According to TPSS, monoclinic Zn$_2$Al$_2$SiGeO$_8$F$_2$ (space group C2) has a computed bandgap of 3.45 eV.
At the PBEsol+DMFT level, trigonal Fe$_3$Pt$_2$ (space group P-3m1) shows a computed bandgap of 0.00 eV.